Calculated properties

crystal, space group, case, method, result
(11-20) hexagonal BaZnSi surface, P6_3/mmc, 4.3 Å film, r2SCAN, valence band maximum below the vacuum level 2.72 eV
WMo8, I4/mmm, -, PBEsol, lowest zone-center optical phonon frequency (negative if imaginary) 126.0 cm-1
BaCoSi2, -, "(100) film, about 10 Å thick (on the ordered crystal's own axes), with Sr for the outermost Ba", HSE06, workfunction 3.47 eV
trigonal In6N3PAs2, P3m1, -, HSE03, density of electronic states g(E) within roughly 0.4 eV on either side of the Fermi level 0.100 states/eV per atom